Within r2SCAN+rVV10//rev-vdW-DF2, the reaction AlClI2* → AlClI* + I* on Al/Co-terminated CoAl(110) (remark: the same calculation in rev-vdW-DF2 missed its lab check; the slab's lower magnetic state isn't used) is found to have a transition-state energy relative to the gas-phase reactant of -3.67 eV. the reaction Ru(cymene)(chd)* → Ru(cyclo[C(CH(CH3)2)CHCHC(CH2)CHCH])(chd)* + H* on Ru(0001) precovered with 0.6 cymene per nm² (1.59 nm² cell, chd: 1,3-cyclohexadiene, cymene: p-cymene) was studied in RPBE//rev-vdW-DF2 (remark: any barrier to entering the layer is left out), where its transition-state energy relative to the gas-phase reactant equals 2.15 eV. Within r2SCAN+rVV10//rev-vdW-DF2, acac loss from adsorbed SiCl₃OC(CH₃)(CHC(CH₃)(O)), giving acac* + SiCl₃*, on Co/Si-terminated CoSi(100) (acac: acetylacetonate) (remark: the same calculation in rev-vdW-DF2 missed its lab check; only an estimate, as no saddle converged; the slab's lower magnetic state isn't used) is found to have a transition-state energy relative to the gas-phase reactant of -1.57 eV. AlH₂(CH₂CHCH₂)(ads) → AlH(CH₂CHCH₂)(ads) + H(ads) on IrAl(110) with mixed Al/Ir termination was studied in optB88-vdW//rev-vdW-DF2 (remark: the same calculation in rev-vdW-DF2 missed its lab check), where its transition-state energy relative to the gas-phase reactant equals -3.42 eV. SiH₃OCH(CH₃)₂* → CH₃CH(CH₃)O* + SiH₃* on Si-terminated C54-TiSi₂(111) was studied in RPBE//rev-vdW-DF2 (remark: a lower path, on which other bonds change too, may exist; the barrier may be too low, as DFT didn't follow the whole path; DFT didn't follow the whole path), where its transition-state energy relative to the gas-phase reactant equals 1.30 eV. Within r2SCAN+rVV10//rev-vdW-DF2, BH₂OC(CF₃)(CHC(CF₃)(O))* → BHOC(CF₃)(CHC(CF₃)(O))* + H* on Ir(111) (remark: the same calculation in rev-vdW-DF2 missed its lab check; the saddle has no imaginary mode on a rigid slab; the barrier may be too low, as DFT didn't follow the whole path; the barrier may be far too high, as the path may not begin at the reactant's lowest pose) is found to have a transition-state energy relative to the gas-phase reactant of -2.40 eV. Within RPBE//rev-vdW-DF2, the reaction NH3* → NH2* + H* on Mo(110) precovered with 7.1 F per nm² (1.12 nm² cell) (remark: the barrier may be too high, as the path starts above the reactants' lowest state; the layer rearranges into a higher form than its reference, and a lower one may exist; any barrier to entering the layer is left out) is found to have a transition-state energy relative to the gas-phase reactant of 0.67 eV. the reaction Rh(acac)(cod)* → Rh(CH3C(O)CHC(CH2)O)(cod)* + H* on Rh(111) precovered with 2.5 CH3 per nm² (1.57 nm² cell, acac: acetylacetonate, cod: 1,5-cyclooctadiene) was studied in r2SCAN+rVV10//rev-vdW-DF2 (remark: the same calculation in rev-vdW-DF2 missed its lab check on clean surfaces' barriers; the search may have missed a lower arrangement of the layer; any barrier to entering the layer is left out; the slab's lower magnetic state isn't used), where its transition-state energy relative to the gas-phase reactant equals -2.52 eV. the reaction Mo(N(CH3)2)4* → Mo(CH3NCH2)(N(CH3)2)3* + H* on Si-terminated hexagonal MoSi2(10-11) was studied in RPBE//rev-vdW-DF2 (remark: the barrier may be too low, as DFT didn't follow the whole path), where its transition-state energy relative to the gas-phase reactant equals 1.05 eV. Within optB88-vdW//rev-vdW-DF2, Al(CH₃CH(CH₃)O)(CH₃)₂* → Al(CH₃)₂* + CH₃CH(CH₃)O* on the Al-terminated Al₃Ti(110) surface (remark: the same calculation in rev-vdW-DF2 missed its lab check; only an estimate, as no saddle converged; a reactant or product has no intact minimum) is found to have a transition-state energy relative to the gas-phase reactant of -1.41 eV. Within RPBE//rev-vdW-DF2, the reaction Ni(iPr-amd)2* → Ni(iPr-amd)* + iPr-amd* on Ni-terminated δ-Ni2Si(100) (axes b < a < c) (iPr-amd: N,N'-diisopropylacetamidinate) (remark: DFT didn't follow the whole path) is found to have a transition-state energy relative to the gas-phase reactant of 0.52 eV. C₂H₆(ads) → C₂H₅(ads) + H(ads) on HfN(100) with mixed Hf/N termination was studied in RPBE//rev-vdW-DF2 (remark: the program warned about an electronic state), where its transition-state energy relative to the gas-phase reactant equals 1.69 eV. the reaction AlH3(N(CH3)3)* → AlH2(N(CH3)3)* + H* on Al/Sc-terminated Al3Sc(111) precovered with 6.9 Cl per nm² (1.16 nm² cell) was studied in rev-vdW-DF2 (remark: this method missed its lab check on clean surfaces' barriers), where its transition-state energy relative to the gas-phase reactant equals -0.98 eV. dissociation of adsorbed SiBr₂I₂ into SiBrI₂* and Br* on Si-terminated NbSi₂(10-12) was studied in RPBE//rev-vdW-DF2 (remark: further bonds break past the saddle), where its transition-state energy relative to the gas-phase reactant equals 0.46 eV. dissociation of adsorbed SiCl₂I₂ into SiClI₂* and Cl* on Si-terminated NiSi₂(111) was studied in RPBE//rev-vdW-DF2 (remark: a lower path, on which other bonds change too, may exist), where its transition-state energy relative to the gas-phase reactant equals 1.23 eV. the reaction CuCl* → Cu* + Cl* on Al-terminated θ-CuAl2(001) precovered with 15.7 Al per nm² (lateral cell area: 1.46 nm²) was studied in rev-vdW-DF2 (remark: this method missed its lab check on clean surfaces' barriers; the surface itself rearranges), where its transition-state energy relative to the gas-phase reactant equals -3.47 eV. Within RPBE//rev-vdW-DF2, SiCl₃N(CH₃)₂* → N(CH₃)₂* + SiCl₃* on the Si-terminated TiSi(210) surface (b < c < a) (remark: only an estimate, as no saddle converged) is found to have a transition-state energy relative to the gas-phase reactant of 1.50 eV. Within RPBE//rev-vdW-DF2, Al(CH₃CH(CH₂)CH₃)2Cl* → Al(CH₃CH(CH₂)CH₃)Cl* + CH₃CH(CH₂)CH₃* on the Al/Rh-terminated RhAl(110) surface is found to have a transition-state energy relative to the gas-phase reactant of 0.08 eV. Within RPBE//rev-vdW-DF2, the elementary step Al(iPr-MeAMD)(C₂H₅)₂* → Al(C₂H₅)₂* + iPr-MeAMD* over NiAl(110) with mixed Al/Ni termination (iPr-amd: N,N'-diisopropylacetamidinate) (remark: a much lower path may exist; DFT didn't follow the whole path) is found to have a transition-state energy relative to the gas-phase reactant of 2.70 eV. Within rev-vdW-DF2, the reaction Ru(acac)2(CO)2* → Ru(acac)2(CO)* + CO* on Al-terminated RuAl(100) precovered with 1.9 acac per nm² (1.61 nm² cell, acac: acetylacetonate) (remark: this method missed its lab check on clean surfaces' barriers; the barrier may be too high, as the path starts above the reactants' lowest state; the saddle has no imaginary mode on a rigid slab; any barrier to entering the layer is left out) is found to have a transition-state energy relative to the gas-phase reactant of -1.79 eV. the reaction SiCl2* → SiCl* + Cl* on Ni/Si-terminated NiSi(111) precovered with 3.5 Cl per nm² (1.16 nm² cell) was studied in optB88-vdW//rev-vdW-DF2 (remark: the same calculation in rev-vdW-DF2 missed its lab check on clean surfaces' barriers; the saddle has no imaginary mode on a rigid slab; the surface itself rearranges; the layer rearranges into a higher form than its reference, and a lower one may exist; any barrier to entering the layer is left out), where its transition-state energy relative to the gas-phase reactant equals -1.35 eV.